compound  symmetry  theory  result
Zr2Be2Tl  Cmmm  r2SCAN meta-GGA  abs(C$_Q$) for Be 0.348 MHz; highest-frequency Be NQR line 0.174 MHz; principal component of the electric field gradient at the thallium site -27.5 ×10²¹ V/m²; Tl-site field-gradient asymmetry parameter 0.50
RbAsS3  P21  r2SCAN + spin-orbit coupling  spin-orbit-induced spin splitting in the valence band 36 meV; energy separation of the spin-split conduction bands 32 meV